{"compound": "α-Bi2Ti4O11", "method": "r²SCAN+rVV10", "formation energy [eV atom⁻¹]": -2.81}
{"compound": "mazorite (Ba3(PO4)2)", "method": "r2SCAN", "formation energy [eV atom⁻¹]": -3.15, "lab value": "formation enthalpy -998 kcal/mol (298 K)"}
{"compound": "Ca1 O5 Te2", "space_group": "P4_2/nbc, #133", "method": "r2SCAN", "formation energy [eV atom⁻¹]": -1.74}
{"compound": "Pt2AuSe6", "space_group": "C2/m", "method": "r²SCAN+rVV10", "formation energy [eV atom⁻¹]": -0.26}